Computed values

When GaSiSe3 (space group P-31m) is calculated with r2SCAN + SOC, the valence spin splitting is 0.00 meV, the valence spin splitting coefficient α is 0.00 eV Å, the conduction spin splitting is 0.00 meV and the conduction spin splitting coefficient α is 0.00 eV Å.
When ε-TaN (space group P-62m) is calculated with r2SCAN, the elastic constant (C11) is 566 GPa, the elastic constant (C12) is 221 GPa, the elastic constant (C13) is 168 GPa, the elastic constant (C33) is 702 GPa and the elastic constant (C44) is 204 GPa.
We ran r2SCAN+rVV10 on Ag(NH3)2F·2NH3 (space group Pnna) and found that its field gradient Vzz (Ag) is -28.8 ×10²¹ V/m², its field gradient's asymmetry (Ag) is 0.13, its field gradient Vzz (F) is 0.52 ×10²¹ V/m² and its field gradient's asymmetry (F) is 0.59.
When CaLa2VO6 (space group R-3) is calculated with r2SCAN+U, the effective density of valence states at 300 K is 2e+21 per cm³, the distance to the next valence band of its spin is 1.50 eV and the distance to the valence top of the other spin is 1.52 eV.
We ran r2SCAN+rVV10 on GeSiAsP (space group P3m1) and found that its electrons per atom (filled shells, As 4p) is 3.4, its band centre from the valence band top (filled shells, As 4p) is -3.54 eV, its electrons per atom (filled shells, P 3p) is 3.6 and its band centre from the valence band top (filled shells, P 3p) is -4.21 eV.
We ran r2SCAN+U on Zn2FeSbO6 (space group P21/m) and found that its mean Bader basin volume (Zn) is 9.2 Å³, its mean Bader basin volume (Fe) is 7.5 Å³, its mean Bader basin volume (Sb) is 8.8 Å³ and its mean Bader basin volume (O) is 11.5 Å³.
When CoFe(PO4)2 (space group P1) is calculated with r2SCAN+U, the mean Bader charge (Co) is 1.83 e, the mean Bader charge (Fe) is 2.05 e, the mean Bader charge (P) is 3.90 e and the mean Bader charge (O) is -1.46 e.
We ran HSE06 on C4H8Cl2O2Sn (space group P21/c) and found that its theoretical band gap is 6.3 eV.
When Sr2Ir5B4 (space group Fmmm) is calculated with r2SCAN, the formation energy is -0.6 eV per atom.
When Ba2MgPt4In3 (space group P-4m2) is calculated with r2SCAN, the unscreened plasma energy of free electrons is 4.42 eV, the least unscreened plasma energy over polarisations is 3.49 eV, the lowest plasmon is 10.36 eV, the plasmonic quality −ε1/ε2 at 633 nm is 0.70, the sunlight absorbed by an opaque piece is 37 % and the daylight through a 10 nm film is 40 %.
When V3AlN (space group Cmcm) is calculated with r2SCAN, the magnetic moment is 0.0 μB per atom.
We ran r2SCAN on ScZr (space group Pnma) and found that its formation energy is 0.0 eV per atom.